Relaxed structures from a DFT study of Ti on Nb's site at the 1/2⟨111⟩ edge dislocation in Nb (Im-3m)

They can include metastable forms and reference structures, such as a clean host or a free molecule. Learned potentials proposed many of the starting structures, and made any amorphous part.

The defect in the dipole's cell (Nb413Ti), relaxed in PBEsol with the first 233 atoms held:
414
Lattice="32.6508 0 0 0.5205 27.8185 -2.6723 0 0 8.0168" pbc="T T T"
Nb 3.41 17.716 -1.375
Nb 6.192 17.789 -1.361
Nb 11.879 22.409 -1.353
Nb 14.924 26.809 -1.356
Nb 11.954 26.943 -1.353
Nb 9.033 27.004 -1.351
Nb 8.995 17.804 -1.336
Nb 11.789 17.762 -1.32
Nb 3.279 22.367 -1.34
Nb 6.155 22.422 -1.344
Nb 9.017 22.437 -1.348
Nb 32.827 26.71 -1.335
Nb 3.171 26.859 -1.346
Nb 6.121 26.969 -1.348
Nb 3.302 5.685 -0.053
Nb 6.39 5.885 -0.086
Nb 30.233 0.993 -0.014
Nb 0.581 1.146 -0.026
Nb 15.481 1.141 0.003
Nb 3.584 1.307 -0.032
Nb 12.477 1.31 0.004
Nb 6.557 1.438 -0.029
Nb 9.505 1.443 -0.002
Nb 21.5 5.403 -0.008
Nb 24.36 5.384 -0.013
Nb 27.224 5.407 -0.016
Nb 18.624 5.462 0.002
Nb 30.104 5.469 -0.021
Nb 0.351 5.561 -0.037
Nb 15.724 5.557 0.021
Nb 12.765 5.692 0.037
Nb 16.091 10.279 -0.03
Nb 32.67 10.267 0.012
Nb 2.693 10.448 0
Nb 13.425 10.468 -0.014
Nb 5.356 10.669 -0.003
Nb 10.761 10.688 -0.009
Nb 8.059 10.792 -0.005
Nb 2.559 15.285 -0.034
Nb 5.293 15.411 -0.029
Nb 10.831 15.423 0.014
Nb 8.061 15.461 -0.008
Nb 2.405 20.04 -0.023
Nb 5.227 20.105 -0.019
Nb 8.063 20.132 -0.009
Nb 10.899 20.116 -0.001
Nb 2.25 24.59 0.007
Nb 5.172 24.683 -0.001
Nb 8.065 24.728 -0.011
Nb 10.952 24.707 -0.021
Nb 9.659 5.895 0.06
Nb 4.67 8.166 1.25
Nb 7.227 8.385 1.241
Nb 20.5 3.145 1.339
Nb 23.394 3.094 1.328
Nb 26.281 3.11 1.319
Nb 17.57 3.249 1.349
Nb 29.187 3.184 1.31
Nb 32.135 3.3 1.299
Nb 2.482 3.455 1.286
Nb 5.515 3.633 1.29
Nb 8.533 3.694 1.328
Nb 20.587 7.726 1.312
Nb 23.418 7.691 1.316
Nb 26.255 7.699 1.328
Nb 29.085 7.746 1.334
Nb 17.778 7.8 1.318
Nb 31.895 7.833 1.331
Nb 15.009 7.916 1.344
Nb 2.006 7.959 1.305
Nb 1.711 12.812 1.332
Nb 4.395 12.996 1.317
Nb 12.624 12.958 1.338
Nb 7.131 13.103 1.322
Nb 9.905 13.091 1.343
Nb 4.333 17.747 1.3
Nb 7.125 17.8 1.319
Nb 9.928 17.796 1.343
Nb 4.239 22.39 1.33
Nb 7.11 22.431 1.327
Nb 9.97 22.432 1.323
Nb 1.178 26.762 1.334
Nb 4.16 26.903 1.324
Nb 12.938 26.906 1.319
Nb 7.095 26.991 1.324
Nb 10.002 26.994 1.32
Nb 14.587 3.4 1.363
Nb 11.556 3.588 1.361
Nb 12.324 8.103 1.392
Nb 9.76 8.363 1.449
Nb 1.583 1.199 2.643
Nb 4.579 1.356 2.639
Nb 7.54 1.46 2.65
Nb 31.067 5.497 2.647
Nb 1.327 5.598 2.631
Nb 4.307 5.744 2.611
Nb 7.445 5.911 2.619
Nb 3.465 15.334 2.638
Nb 6.213 15.436 2.649
Nb 3.344 20.066 2.65
Nb 11.918 24.685 2.648
Nb 31.23 1.042 2.654
Nb 16.484 1.085 2.673
Nb 13.477 1.254 2.675
Nb 10.491 1.409 2.674
Nb 19.585 5.438 2.669
Nb 22.454 5.392 2.662
Nb 25.314 5.388 2.658
Nb 28.182 5.424 2.655
Nb 16.697 5.521 2.687
Nb 13.761 5.641 2.702
Nb 10.708 5.841 2.738
Nb 30.86 10.171 2.688
Nb 0.913 10.322 2.68
Nb 14.311 10.4 2.653
Nb 3.578 10.52 2.668
Nb 11.655 10.622 2.663
Nb 6.257 10.727 2.669
Nb 8.96 10.781 2.669
Nb 11.748 15.392 2.689
Nb 8.987 15.458 2.673
Nb 6.172 20.118 2.656
Nb 9.008 20.131 2.667
Nb 11.842 20.102 2.672
Nb 3.228 24.626 2.676
Nb 6.139 24.705 2.668
Nb 9.026 24.729 2.659
Nb 5.519 8.267 3.889
Nb 21.468 3.121 4.008
Nb 24.356 3.092 3.997
Nb 27.246 3.13 3.988
Nb 18.552 3.208 4.018
Nb 30.165 3.218 3.98
Nb 0.478 3.348 3.967
Nb 15.587 3.345 4.031
Nb 3.492 3.516 3.958
Nb 12.568 3.525 4.036
Nb 6.523 3.672 3.973
Nb 9.539 3.677 4.014
Nb 21.529 7.71 3.985
Nb 24.364 7.689 3.992
Nb 27.2 7.711 4.003
Nb 18.711 7.77 3.987
Nb 30.025 7.771 4.008
Nb 0.172 7.871 3.996
Nb 15.926 7.873 4.006
Nb 2.905 8.016 3.965
Nb 13.208 8.029 4.043
Nb 8.07 8.384 3.988
Nb 2.602 12.876 4
Nb 13.518 12.897 4.004
Nb 5.299 13.046 3.986
Nb 8.057 13.111 4.001
Nb 10.819 13.059 4.019
Nb 2.492 17.678 3.969
Nb 5.261 17.772 3.977
Nb 8.06 17.805 4
Nb 10.86 17.782 4.021
Nb 2.317 22.342 4.008
Nb 5.198 22.408 4.001
Nb 8.063 22.436 3.999
Nb 10.923 22.423 3.994
Nb 2.176 26.812 4.002
Nb 5.144 26.94 3.997
Nb 13.928 26.86 3.991
Nb 8.065 27.003 3.995
Nb 10.976 26.972 3.992
Nb 10.613 8.295 4.126
Nb 32.231 1.093 5.322
Nb 14.479 1.197 5.348
Nb 2.585 1.254 5.315
Nb 5.571 1.402 5.312
Nb 11.483 1.362 5.349
Nb 8.523 1.462 5.334
Nb 20.543 5.418 5.339
Nb 23.407 5.386 5.333
Nb 26.268 5.395 5.329
Nb 29.142 5.445 5.326
Nb 32.032 5.528 5.313
Nb 2.31 5.639 5.299
Nb 5.342 5.82 5.266
Nb 15.199 10.337 5.321
Nb 1.804 10.383 5.349
Nb 12.541 10.544 5.335
Nb 4.464 10.599 5.34
Nb 9.86 10.743 5.339
Nb 7.158 10.771 5.339
Nb 1.658 15.23 5.313
Nb 4.376 15.377 5.312
Nb 7.136 15.454 5.328
Nb 4.285 20.088 5.324
Nb 7.117 20.128 5.332
Nb 9.954 20.126 5.343
Nb 4.203 24.656 5.346
Nb 7.102 24.72 5.337
Nb 9.988 24.722 5.328
Nb 12.888 24.658 5.317
Nb 17.661 5.49 5.352
Nb 14.746 5.596 5.37
Nb 11.752 5.76 5.393
Nb 8.58 5.912 5.356
Nb 31.768 10.217 5.36
Nb 9.91 15.445 5.353
Nb 12.66 15.353 5.362
Nb 1.266 24.55 5.356
Nb 31.147 3.257 6.648
Nb 1.477 3.4 6.634
Nb 4.504 3.579 6.631
Nb 3.794 8.084 6.621
Nb 6.368 8.347 6.551
Nb 22.432 3.104 6.676
Nb 25.318 3.097 6.667
Nb 19.529 3.174 6.687
Nb 28.215 3.155 6.657
Nb 16.581 3.294 6.699
Nb 13.58 3.459 6.709
Nb 10.547 3.64 6.699
Nb 7.53 3.692 6.659
Nb 19.647 7.746 6.658
Nb 22.473 7.699 6.658
Nb 25.31 7.691 6.669
Nb 28.143 7.726 6.677
Nb 16.848 7.834 6.669
Nb 30.961 7.8 6.679
Nb 1.093 7.912 6.66
Nb 14.101 7.968 6.701
Nb 8.903 8.386 6.742
Nb 0.82 12.751 6.68
Nb 3.497 12.938 6.667
Nb 11.725 13.014 6.689
Nb 6.211 13.083 6.66
Nb 8.982 13.107 6.681
Nb 11.458 8.194 6.768
Nb 22.586 17.102 -1.363
Nb 25.276 17.053 -1.354
Nb 27.964 17.21 -1.352
Nb 19.907 17.301 -1.357
Nb 30.627 17.423 -1.363
Nb 0.666 17.589 -1.375
Nb 23.822 21.889 -1.38
Nb 20.664 22.077 -1.41
Nb 17.678 22.242 -1.385
Nb 14.763 22.342 -1.367
Nb 20.931 26.472 -1.36
Nb 17.932 26.642 -1.361
Nb 17.249 17.506 -1.339
Nb 14.548 17.659 -1.323
Nb 27.065 21.987 -1.27
Nb 30.104 22.165 -1.312
Nb 33.038 22.277 -1.327
Nb 23.89 26.359 -1.346
Nb 26.841 26.409 -1.324
Nb 29.825 26.552 -1.327
Nb 21.838 19.553 -0.159
Nb 19.237 19.812 -0.057
Nb 24.352 0.815 -0.008
Nb 21.439 0.855 -0.004
Nb 27.27 0.871 -0.01
Nb 18.483 0.976 -0.003
Nb 21.573 10.045 -0.039
Nb 24.373 10.016 -0.019
Nb 27.174 10.043 0.004
Nb 18.805 10.136 -0.041
Nb 29.946 10.13 0.015
Nb 24.376 14.713 -0.023
Nb 21.62 14.77 -0.039
Nb 27.137 14.768 -0.004
Nb 18.926 14.943 -0.019
Nb 29.837 14.931 -0.015
Nb 16.256 15.134 -0.001
Nb 32.514 15.114 -0.026
Nb 13.566 15.307 0.015
Nb 24.375 19.451 -0.014
Nb 29.522 19.787 0.021
Nb 32.256 19.934 -0.01
Nb 16.513 19.964 -0.022
Nb 13.722 20.062 -0.004
Nb 22.874 24.145 -0.028
Nb 25.889 24.142 0.013
Nb 19.848 24.312 -0.049
Nb 28.921 24.29 0.029
Nb 16.829 24.493 -0.044
Nb 31.934 24.455 0.021
Nb 13.865 24.626 -0.031
Nb 26.916 19.535 0.111
Nb 20.692 12.439 1.294
Nb 23.451 12.364 1.306
Nb 26.224 12.379 1.331
Nb 28.976 12.475 1.343
Nb 17.976 12.586 1.301
Nb 31.683 12.632 1.34
Nb 15.299 12.77 1.318
Nb 23.478 17.042 1.309
Nb 26.169 17.091 1.326
Nb 20.794 17.219 1.311
Nb 28.854 17.285 1.321
Nb 18.136 17.44 1.329
Nb 31.521 17.484 1.306
Nb 1.574 17.636 1.297
Nb 15.456 17.613 1.347
Nb 21.706 21.995 1.254
Nb 18.66 22.197 1.284
Nb 1.352 22.31 1.34
Nb 15.727 22.312 1.299
Nb 12.84 22.391 1.316
Nb 21.923 26.422 1.315
Nb 24.873 26.357 1.336
Nb 27.833 26.454 1.349
Nb 18.935 26.584 1.311
Nb 30.827 26.606 1.344
Nb 15.927 26.754 1.313
Nb 12.714 17.735 1.353
Nb 24.973 21.906 1.363
Nb 28.11 22.063 1.379
Nb 31.09 22.206 1.355
Nb 22.677 19.461 2.518
Nb 22.505 10.029 2.638
Nb 19.723 10.099 2.63
Nb 16.988 10.227 2.637
Nb 22.536 14.739 2.637
Nb 19.821 14.878 2.646
Nb 0.757 15.175 2.644
Nb 20.123 19.739 2.595
Nb 17.432 19.921 2.641
Nb 20.862 24.243 2.627
Nb 17.828 24.438 2.624
Nb 14.845 24.587 2.637
Nb 22.414 0.833 2.668
Nb 25.321 0.824 2.664
Nb 19.476 0.928 2.668
Nb 28.252 0.906 2.663
Nb 25.308 10.019 2.661
Nb 28.102 10.065 2.682
Nb 25.307 14.713 2.657
Nb 28.043 14.814 2.666
Nb 30.729 14.993 2.653
Nb 17.147 15.073 2.667
Nb 14.467 15.254 2.683
Nb 27.756 19.638 2.745
Nb 30.42 19.847 2.685
Nb 0.53 19.973 2.658
Nb 14.656 20.035 2.668
Nb 23.884 24.122 2.661
Nb 26.899 24.181 2.696
Nb 29.93 24.351 2.701
Nb 32.927 24.504 2.688
Nb 25.193 19.442 2.77
Nb 22.784 21.899 3.929
Nb 19.658 22.147 3.949
Nb 21.608 12.406 3.967
Nb 24.376 12.359 3.987
Nb 27.146 12.402 4.009
Nb 18.876 12.532 3.969
Nb 29.883 12.521 4.016
Nb 16.189 12.708 3.985
Nb 32.577 12.692 4.01
Nb 24.37 17.033 3.991
Nb 27.07 17.146 3.994
Nb 21.686 17.153 3.989
Nb 19.027 17.373 3.995
Nb 29.737 17.359 3.988
Nb 32.416 17.539 3.976
Nb 16.355 17.563 4.014
Nb 13.633 17.7 4.026
Nb 29.115 22.123 4.042
Nb 32.066 22.243 4.025
Nb 16.696 22.277 3.965
Nb 13.799 22.369 3.985
Nb 22.91 26.38 3.991
Nb 25.856 26.376 4.017
Nb 19.937 26.523 3.983
Nb 28.826 26.502 4.02
Nb 16.929 26.697 3.984
Nb 31.827 26.658 4.013
Nb 26.04 21.933 4.075
Ti 23.531 19.422 5.248
Nb 21.007 19.653 5.228
Nb 23.384 0.818 5.339
Nb 26.293 0.844 5.336
Nb 20.461 0.887 5.341
Nb 29.24 0.948 5.334
Nb 17.486 1.028 5.344
Nb 23.438 10.019 5.317
Nb 26.242 10.027 5.342
Nb 20.645 10.068 5.303
Nb 17.893 10.18 5.305
Nb 23.456 14.719 5.315
Nb 26.225 14.735 5.337
Nb 20.72 14.824 5.311
Nb 28.941 14.87 5.335
Nb 18.038 15.009 5.332
Nb 31.62 15.055 5.322
Nb 15.364 15.197 5.35
Nb 18.36 19.874 5.302
Nb 31.326 19.893 5.346
Nb 1.466 20.009 5.324
Nb 15.592 20.001 5.333
Nb 12.783 20.085 5.344
Nb 24.884 24.119 5.349
Nb 21.873 24.181 5.302
Nb 18.834 24.379 5.292
Nb 15.833 24.542 5.305
Nb 29.026 10.095 5.358
Nb 28.608 19.723 5.382
Nb 27.908 24.231 5.375
Nb 30.935 24.405 5.371
Nb 26.034 19.475 5.467
Nb 22.527 12.381 6.643
Nb 19.78 12.482 6.639
Nb 25.301 12.365 6.668
Nb 28.063 12.436 6.686
Nb 17.082 12.646 6.651
Nb 30.785 12.575 6.688
Nb 14.409 12.833 6.669

The defect in the dipole's cell (Nb413Ti), relaxed in PBEsol with the first 231 atoms held:
414
Lattice="32.6508 0 0 0.5205 27.8185 -2.6723 0 0 8.0168" pbc="T T T"
Nb 3.41 17.716 -1.375
Nb 6.192 17.789 -1.361
Nb 11.879 22.409 -1.353
Nb 11.954 26.943 -1.353
Nb 9.033 27.004 -1.351
Nb 8.995 17.804 -1.336
Nb 11.789 17.762 -1.32
Nb 6.155 22.422 -1.344
Nb 9.017 22.437 -1.348
Nb 3.171 26.859 -1.346
Nb 6.121 26.969 -1.348
Nb 3.302 5.685 -0.053
Nb 6.39 5.885 -0.086
Nb 15.481 1.141 0.003
Nb 3.584 1.307 -0.032
Nb 12.477 1.31 0.004
Nb 6.557 1.438 -0.029
Nb 9.505 1.443 -0.002
Nb 21.5 5.403 -0.008
Nb 27.224 5.407 -0.016
Nb 18.624 5.462 0.002
Nb 30.104 5.469 -0.021
Nb 0.351 5.561 -0.037
Nb 15.724 5.557 0.021
Nb 12.765 5.692 0.037
Nb 21.573 10.046 -0.038
Nb 24.371 10.016 -0.019
Nb 27.172 10.042 0.006
Nb 18.805 10.137 -0.041
Nb 29.946 10.129 0.016
Nb 16.091 10.279 -0.03
Nb 32.67 10.267 0.012
Nb 2.693 10.448 0
Nb 13.425 10.468 -0.014
Nb 5.356 10.669 -0.003
Nb 10.761 10.688 -0.009
Nb 8.059 10.792 -0.005
Nb 2.559 15.285 -0.034
Nb 13.566 15.306 0.016
Nb 5.293 15.411 -0.029
Nb 10.831 15.423 0.014
Nb 8.061 15.461 -0.008
Nb 5.227 20.105 -0.019
Nb 8.063 20.132 -0.009
Nb 10.899 20.116 -0.001
Nb 13.72 20.061 -0.001
Nb 13.863 24.626 -0.031
Nb 5.172 24.683 -0.001
Nb 8.065 24.728 -0.011
Nb 10.952 24.707 -0.021
Nb 9.659 5.895 0.06
Nb 4.67 8.166 1.25
Nb 7.227 8.385 1.241
Nb 17.57 3.249 1.349
Nb 32.135 3.3 1.299
Nb 2.482 3.455 1.286
Nb 5.515 3.633 1.29
Nb 8.533 3.694 1.328
Nb 20.587 7.726 1.312
Nb 23.418 7.691 1.316
Nb 26.255 7.699 1.328
Nb 29.085 7.746 1.334
Nb 17.778 7.8 1.318
Nb 31.895 7.833 1.331
Nb 15.009 7.916 1.344
Nb 2.006 7.959 1.305
Nb 17.977 12.588 1.302
Nb 31.684 12.628 1.341
Nb 1.711 12.812 1.332
Nb 15.299 12.77 1.318
Nb 4.395 12.996 1.317
Nb 12.624 12.958 1.338
Nb 7.131 13.103 1.322
Nb 9.905 13.091 1.343
Nb 4.333 17.747 1.3
Nb 7.125 17.8 1.319
Nb 9.928 17.796 1.343
Nb 4.239 22.39 1.33
Nb 7.11 22.431 1.327
Nb 9.97 22.432 1.323
Nb 12.837 22.391 1.317
Nb 4.16 26.903 1.324
Nb 12.938 26.906 1.319
Nb 7.095 26.991 1.324
Nb 10.002 26.994 1.32
Nb 14.587 3.4 1.363
Nb 11.556 3.588 1.361
Nb 12.324 8.103 1.392
Nb 9.76 8.363 1.449
Nb 12.713 17.734 1.354
Nb 1.583 1.199 2.643
Nb 4.579 1.356 2.639
Nb 7.54 1.46 2.65
Nb 31.067 5.497 2.647
Nb 1.327 5.598 2.631
Nb 4.307 5.744 2.611
Nb 7.445 5.911 2.619
Nb 22.504 10.029 2.639
Nb 19.723 10.1 2.63
Nb 16.988 10.227 2.637
Nb 3.465 15.334 2.638
Nb 6.213 15.436 2.649
Nb 11.918 24.685 2.648
Nb 13.477 1.254 2.675
Nb 10.491 1.409 2.674
Nb 19.585 5.438 2.669
Nb 22.454 5.392 2.662
Nb 28.182 5.424 2.655
Nb 16.697 5.521 2.687
Nb 13.761 5.641 2.702
Nb 10.708 5.841 2.738
Nb 25.306 10.019 2.662
Nb 28.101 10.064 2.683
Nb 30.86 10.171 2.688
Nb 0.913 10.322 2.68
Nb 14.311 10.4 2.653
Nb 3.578 10.52 2.668
Nb 11.655 10.622 2.663
Nb 6.257 10.727 2.669
Nb 8.96 10.781 2.669
Nb 14.467 15.253 2.684
Nb 11.748 15.392 2.689
Nb 8.987 15.458 2.673
Nb 6.172 20.118 2.656
Nb 9.008 20.131 2.667
Nb 11.842 20.102 2.672
Nb 6.139 24.705 2.668
Nb 9.026 24.729 2.659
Nb 5.519 8.267 3.889
Nb 0.478 3.348 3.967
Nb 15.587 3.345 4.031
Nb 3.492 3.516 3.958
Nb 12.568 3.525 4.036
Nb 6.523 3.672 3.973
Nb 9.539 3.677 4.014
Nb 21.529 7.71 3.985
Nb 24.364 7.689 3.992
Nb 27.2 7.711 4.003
Nb 18.711 7.77 3.987
Nb 30.025 7.771 4.008
Nb 0.172 7.871 3.996
Nb 15.926 7.873 4.006
Nb 2.905 8.016 3.965
Nb 13.208 8.029 4.043
Nb 8.07 8.384 3.988
Nb 16.19 12.708 3.986
Nb 32.579 12.689 4.011
Nb 2.602 12.876 4
Nb 13.518 12.897 4.004
Nb 5.299 13.046 3.986
Nb 8.057 13.111 4.001
Nb 10.819 13.059 4.019
Nb 13.632 17.699 4.026
Nb 5.261 17.772 3.977
Nb 8.06 17.805 4
Nb 10.86 17.782 4.021
Nb 5.198 22.408 4.001
Nb 8.063 22.436 3.999
Nb 10.923 22.423 3.994
Nb 5.144 26.94 3.997
Nb 13.928 26.86 3.991
Nb 8.065 27.003 3.995
Nb 10.976 26.972 3.992
Nb 10.613 8.295 4.126
Nb 14.479 1.197 5.348
Nb 2.585 1.254 5.315
Nb 5.571 1.402 5.312
Nb 11.483 1.362 5.349
Nb 8.523 1.462 5.334
Nb 20.543 5.418 5.339
Nb 26.268 5.395 5.329
Nb 29.142 5.445 5.326
Nb 32.032 5.528 5.313
Nb 2.31 5.639 5.299
Nb 5.342 5.82 5.266
Nb 23.437 10.02 5.318
Nb 26.24 10.027 5.343
Nb 20.645 10.069 5.304
Nb 17.893 10.18 5.306
Nb 15.199 10.337 5.321
Nb 1.804 10.383 5.349
Nb 12.541 10.544 5.335
Nb 4.464 10.599 5.34
Nb 9.86 10.743 5.339
Nb 7.158 10.771 5.339
Nb 1.658 15.23 5.313
Nb 4.376 15.377 5.312
Nb 7.136 15.454 5.328
Nb 4.285 20.088 5.324
Nb 7.117 20.128 5.332
Nb 9.954 20.126 5.343
Nb 12.782 20.083 5.344
Nb 4.203 24.656 5.346
Nb 7.102 24.72 5.337
Nb 9.988 24.722 5.328
Nb 12.888 24.658 5.317
Nb 17.661 5.49 5.352
Nb 14.746 5.596 5.37
Nb 11.752 5.76 5.393
Nb 8.58 5.912 5.356
Nb 29.026 10.093 5.359
Nb 31.768 10.217 5.36
Nb 15.363 15.196 5.351
Nb 9.91 15.445 5.353
Nb 12.66 15.353 5.362
Nb 31.147 3.257 6.648
Nb 1.477 3.4 6.634
Nb 4.504 3.579 6.631
Nb 3.794 8.084 6.621
Nb 6.368 8.347 6.551
Nb 16.581 3.294 6.699
Nb 13.58 3.459 6.709
Nb 10.547 3.64 6.699
Nb 7.53 3.692 6.659
Nb 19.647 7.746 6.658
Nb 22.473 7.699 6.658
Nb 25.31 7.691 6.669
Nb 28.143 7.726 6.677
Nb 16.848 7.834 6.669
Nb 30.961 7.8 6.679
Nb 1.093 7.912 6.66
Nb 14.101 7.968 6.701
Nb 8.903 8.386 6.742
Nb 17.082 12.647 6.652
Nb 0.82 12.751 6.68
Nb 14.409 12.833 6.669
Nb 3.497 12.938 6.667
Nb 11.725 13.014 6.689
Nb 6.211 13.083 6.66
Nb 8.982 13.107 6.681
Nb 11.458 8.194 6.768
Nb 22.588 17.101 -1.354
Nb 27.983 17.189 -1.353
Nb 19.911 17.308 -1.351
Nb 30.643 17.415 -1.36
Nb 0.674 17.587 -1.374
Nb 23.766 21.906 -1.428
Nb 20.641 22.09 -1.409
Nb 17.669 22.24 -1.385
Nb 14.759 22.342 -1.365
Nb 23.89 26.361 -1.351
Nb 20.925 26.478 -1.362
Nb 17.927 26.644 -1.362
Nb 14.923 26.81 -1.356
Nb 25.286 17.044 -1.349
Nb 17.249 17.506 -1.335
Nb 14.548 17.658 -1.321
Nb 27.027 21.965 -1.251
Nb 30.094 22.167 -1.306
Nb 33.037 22.283 -1.324
Nb 3.278 22.368 -1.34
Nb 26.843 26.404 -1.331
Nb 29.821 26.546 -1.329
Nb 32.825 26.708 -1.335
Nb 21.853 19.561 -0.14
Nb 19.241 19.817 -0.054
Nb 19.837 24.321 -0.052
Nb 24.354 0.817 -0.01
Nb 21.441 0.856 -0.007
Nb 27.27 0.866 -0.013
Nb 18.482 0.979 -0.005
Nb 30.232 0.991 -0.016
Nb 0.581 1.145 -0.027
Nb 24.36 5.383 -0.013
Nb 24.378 14.716 -0.019
Nb 21.623 14.78 -0.034
Nb 27.139 14.76 -0.001
Nb 18.929 14.949 -0.017
Nb 29.843 14.921 -0.012
Nb 16.256 15.135 0
Nb 32.518 15.11 -0.025
Nb 24.401 19.479 -0.03
Nb 29.54 19.78 0.031
Nb 32.263 19.937 -0.006
Nb 2.405 20.041 -0.022
Nb 16.512 19.962 -0.018
Nb 22.876 24.147 -0.032
Nb 25.876 24.156 0.004
Nb 28.904 24.28 0.03
Nb 16.82 24.495 -0.044
Nb 31.926 24.454 0.021
Nb 2.248 24.59 0.008
Nb 26.947 19.51 0.118
Nb 21.673 22.007 1.245
Nb 20.5 3.145 1.339
Nb 23.394 3.093 1.327
Nb 26.282 3.11 1.318
Nb 29.187 3.183 1.309
Nb 20.691 12.443 1.295
Nb 23.448 12.369 1.309
Nb 26.221 12.379 1.333
Nb 28.975 12.47 1.346
Nb 23.486 17.065 1.314
Nb 26.183 17.086 1.322
Nb 20.794 17.229 1.319
Nb 28.872 17.268 1.321
Nb 18.137 17.445 1.332
Nb 31.535 17.477 1.307
Nb 1.58 17.634 1.297
Nb 15.455 17.612 1.349
Ti 24.901 21.928 1.34
Nb 18.65 22.198 1.283
Nb 1.352 22.314 1.342
Nb 15.722 22.311 1.3
Nb 21.918 26.428 1.309
Nb 24.873 26.358 1.33
Nb 27.83 26.447 1.345
Nb 18.928 26.588 1.309
Nb 30.822 26.601 1.342
Nb 1.176 26.761 1.333
Nb 15.923 26.756 1.313
Nb 28.085 22.043 1.387
Nb 31.083 22.209 1.358
Nb 22.705 19.475 2.518
Nb 22.533 14.743 2.641
Nb 19.822 14.886 2.648
Nb 0.761 15.171 2.644
Nb 20.133 19.749 2.6
Nb 17.432 19.921 2.644
Nb 20.846 24.257 2.619
Nb 17.818 24.442 2.622
Nb 14.842 24.587 2.637
Nb 22.414 0.835 2.665
Nb 25.324 0.825 2.661
Nb 19.474 0.93 2.666
Nb 28.253 0.904 2.66
Nb 31.23 1.041 2.653
Nb 16.484 1.085 2.673
Nb 25.314 5.387 2.657
Nb 25.3 14.719 2.66
Nb 28.046 14.807 2.67
Nb 30.735 14.985 2.655
Nb 17.147 15.074 2.667
Nb 25.245 19.476 2.714
Nb 30.438 19.842 2.689
Nb 0.537 19.975 2.658
Nb 14.654 20.033 2.668
Nb 3.343 20.067 2.65
Nb 23.869 24.148 2.653
Nb 26.871 24.162 2.687
Nb 29.912 24.341 2.7
Nb 32.922 24.503 2.688
Nb 3.227 24.626 2.676
Nb 27.802 19.609 2.76
Nb 22.734 21.94 3.895
Nb 19.642 22.153 3.947
Nb 21.468 3.122 4.007
Nb 24.356 3.092 3.996
Nb 27.247 3.13 3.986
Nb 18.552 3.208 4.017
Nb 30.164 3.217 3.979
Nb 21.605 12.409 3.969
Nb 24.372 12.361 3.99
Nb 27.143 12.401 4.011
Nb 18.876 12.534 3.97
Nb 29.883 12.517 4.019
Nb 24.383 17.035 3.985
Nb 27.084 17.13 3.988
Nb 21.687 17.156 3.992
Nb 29.757 17.344 3.989
Nb 19.026 17.381 3.999
Nb 32.427 17.535 3.975
Nb 16.356 17.562 4.016
Nb 2.492 17.679 3.969
Nb 29.1 22.114 4.048
Nb 32.061 22.248 4.027
Nb 2.315 22.343 4.008
Nb 16.691 22.277 3.965
Nb 13.797 22.368 3.985
Nb 22.903 26.39 3.986
Nb 25.855 26.369 4.009
Nb 19.928 26.531 3.981
Nb 28.823 26.493 4.015
Nb 16.925 26.7 3.983
Nb 31.823 26.654 4.013
Nb 2.174 26.811 4.001
Nb 26.002 21.912 4.093
Nb 23.566 19.435 5.226
Nb 21.008 19.667 5.242
Nb 23.385 0.82 5.336
Nb 26.295 0.843 5.332
Nb 20.458 0.892 5.338
Nb 29.238 0.943 5.332
Nb 17.484 1.031 5.342
Nb 32.229 1.092 5.322
Nb 23.407 5.386 5.333
Nb 23.452 14.721 5.32
Nb 26.225 14.73 5.338
Nb 20.719 14.828 5.314
Nb 28.948 14.859 5.338
Nb 18.038 15.013 5.334
Nb 31.626 15.048 5.323
Nb 18.344 19.874 5.303
Nb 1.469 20.011 5.325
Nb 15.586 20 5.335
Nb 24.872 24.124 5.338
Nb 21.858 24.199 5.297
Nb 18.822 24.386 5.291
Nb 15.828 24.544 5.305
Nb 28.658 19.706 5.399
Nb 31.345 19.893 5.351
Nb 27.889 24.217 5.371
Nb 30.925 24.401 5.371
Nb 1.264 24.549 5.356
Nb 26.095 19.445 5.452
Nb 22.526 12.385 6.646
Nb 19.78 12.486 6.64
Nb 22.432 3.103 6.676
Nb 25.318 3.096 6.666
Nb 19.529 3.174 6.687
Nb 28.215 3.154 6.656
Nb 25.298 12.364 6.67
Nb 28.061 12.431 6.688
Nb 30.786 12.57 6.689
